First-principles data

1. LaAuZnAs2 (P3m1), Ga substituting for Zn, 1 in 9: BEEF-vdW density of electronic states g(E) within roughly 0.4 eV on either side of the Fermi level 0.172 states/eV per atom
2. orthorhombic ordered Zr₀.₅Ti₀.₅Ge₀.₅Si₁.₅ (C222₁, No. 20), neutral silicon vacancy (14-fold site), supercell of 36 atoms: r2SCAN density of electronic states g(E) within roughly 0.4 eV on either side of the Fermi level 0.421 states/eV per atom
3. tetragonal BaCuO₅Pr₂ (P4/mbm, No. 127): PBEsol density of electronic states g(E) within roughly 0.4 eV on either side of the Fermi level 1.194 states/eV per atom, spin polarisation of the electronic states near the Fermi level 91.78 %, largest on-site spin moment 1.587 μ_B
4. rhombohedral NiPd₂Sc₄Zn (R3̄m, No. 166): r2SCAN+rVV10 density of electronic states g(E) within roughly 0.4 eV on either side of the Fermi level 0.659 states/eV per atom
5. tetragonal Ag₅Cu₄ (I4/mmm, No. 139): LDA (VWN) density of electronic states g(E) within roughly 0.4 eV on either side of the Fermi level 0.306 states/eV per atom
6. tetragonal Ga₂InLaPt (P4/nmm, No. 129), neutral platinum vacancy, supercell of 30 atoms: HSEsol density of electronic states g(E) within roughly 0.4 eV on either side of the Fermi level 0.345 states/eV per atom
7. triclinic In₆IrSSe₂ (P1, No. 1), tellurium substitutional on selenium (5-fold site), substitution level 1/6: r2SCAN density of electronic states g(E) within roughly 0.4 eV on either side of the Fermi level 0.193 states/eV per atom
8. tetragonal BaGe₂PdRh (I4̄m2, No. 119): WC density of electronic states g(E) within roughly 0.4 eV on either side of the Fermi level 0.629 states/eV per atom